{"compound": "monoclinic chromium selenide bromide (CrSeBr)", "space_group": "C2/m, No. 12", "method": "rVV10", "hole conductivity effective mass (directional harmonic mean) [m_0]": 1.660, "G_VRH [GPa]": 17.26, "VRH-averaged elastic modulus E [GPa]": 43.86, "maximum local spin moment [Bohr magnetons]": 2.972, "Poisson's ratio (Voigt–Reuss–Hill average)": 0.271}
{"compound": "rhombohedral Mg2PbHg4Te7", "space_group": "R3m, No. 160", "method": "r²SCAN", "remark": "doubtful: the gap is so narrow that the bands may be inverted", "hole conductivity effective mass (directional harmonic mean) [m_0]": 0.121}
{"compound": "rhombohedral Al7P5As2", "space_group": "R3m, No. 160", "method": "r²SCAN", "hole conductivity effective mass (directional harmonic mean) [m_0]": 0.429}
{"compound": "Li3GaN2", "space_group": "Ia-3", "system": "-3% biaxial strain in the (110) plane", "method": "r2SCAN+D3(BJ)", "hole conductivity effective mass (directional harmonic mean) [m_0]": 0.746}